Calculated properties

According to r²SCAN+rVV10, Al₀.₆Mg₀.₃₄Zr₀.₀₆O₁.₃₆ glass (remark: a learned potential made the glass) has a density ρ of 3.25 g/cm^3. At the r²SCAN+rVV10 level, Ti₀.₆₅Hf₀.₂₅Y₀.₁O₁.₉₅ glass (remark: a learned potential made the glass) shows a density ρ of 5.549 g/cm^3, a Young's modulus E of 126.541 GPa, an avg. CN of cations of 5.970, an average bond length d_avg of 2.030 Å and a formation energy relative to the pure elements of -3.473 eV/atom. At the r²SCAN+rVV10 level, Si₀.₆Ca₀.₃Al₀.₁O₁.₆₅ glass (remark: a learned potential made the glass) shows a density ρ of 2.654 g/cm^3, a Young's modulus E of 68.289 GPa, an avg. CN of cations of 4.632, an average bond length d_avg of 1.940 Å and a formation energy relative to the pure elements of -3.129 eV/atom. According to r²SCAN+rVV10, Al₀.₆₂Zr₀.₂₄Hf₀.₁₄O₁.₆₉ glass (remark: a learned potential made the glass) has a density ρ of 4.995 g/cm^3, a Young's modulus E of 147.130 GPa, an avg. CN of cations of 5.374, an average bond length d_avg of 1.957 Å and a formation energy relative to the pure elements of -3.406 eV/atom. At the r²SCAN+rVV10 level, In₀.₆₈Sn₀.₂₁Zn₀.₁₁O₁.₅₅ glass (remark: a learned potential made the glass) shows a density ρ of 6.653 g/cm^3, a Young's modulus E of 97.699 GPa, an avg. CN of cations of 5.389, an average bond length d_avg of 2.117 Å and a formation energy relative to the pure elements of -1.739 eV/atom. At the r2SCAN meta-GGA level, non-crystalline Fe₀.₅₁Co₀.₃₄Ta₀.₁₅ (remark: a learned potential made the glass; some cells are partly ordered) shows a density ρ of 10.1 g/cm^3. At the r²SCAN+rVV10 level, amorphous Si32Ge29Se39 (remark: a learned potential made the glass) shows a density ρ of 4.04 g/cm^3. According to r2SCAN meta-GGA, non-crystalline Ni₀.₅₆Mo₀.₂₁B₀.₂₃ (remark: a learned potential made the glass) has a density ρ of 8.74 g/cm^3. According to r²SCAN+rVV10, amorphous Sb22Te78 (remark: a learned potential made the glass) has a density ρ of 5.90 g/cm^3. At the r2SCAN meta-GGA level, non-crystalline Co₀.₅₃Fe₀.₂₇Si₀.₀₈B₀.₁₂ (remark: a learned potential made the glass) shows a density ρ of 7.845 g/cm^3, an average coordination number of 12.325, an average bond length d_avg of 2.471 Å and a formation energy relative to the pure elements of -0.025 eV/atom. According to r²SCAN+rVV10, Ga₀.₁₉As₀.₃₆Se₀.₄₅ glass (remark: a learned potential made the glass) has a density ρ of 4.67 g/cm^3. According to r²SCAN+rVV10, silicon barium aluminum oxynitride glass (Ba/(Si+Ba+Al) = 0.26, Al/(Si+Ba+Al) = 0.09, N/(N+O) = 0.65) (remark: a learned potential made the glass) has a density ρ of 3.797 g/cm^3, a Young's modulus E of 105.924 GPa, an avg. CN of cations of 4.840, an average bond length d_avg of 2.175 Å and a formation energy relative to the pure elements of -1.853 eV/atom.